When PtTiCl6 [I4122] is calculated with r2SCAN+U, the energy of formation is -1.25 eV per atom.
We ran r2SCAN on the (10-11) surface of Nb15VMn15Be [R3m] (no spin) and found that its surface energy is 3.05 J/m².
We ran r2SCAN on Nb15TcC16 [Im-3m, cubic] and found that its net moment is 0.00 μB per atom.
When a (041)-oriented Ni2PdGa3 surface [Cmmm, orthorhombic] (no spin) is calculated with r2SCAN, the work function is 4.59 eV.
We ran the study of a defect (r2SCAN, against HSE06's band edges) on a v(O) center in cubic double perovskite Sr2AlSbO6 and found that its defect's formation energy in mid-gap, under the growth that favours it is 1.13 eV.
When MgFeO2 [I41/amd, tetragonal] is calculated with HSE06, the theoretical band gap is 2.91 eV.
When CoSc5Nb6O24 [P-1, triclinic] is calculated with r2SCAN, the energy of formation is -3.15 eV per atom.
When GaCH3Te [P3m1, trigonal] is calculated with HSE06, the theoretical band gap is 3.02 eV.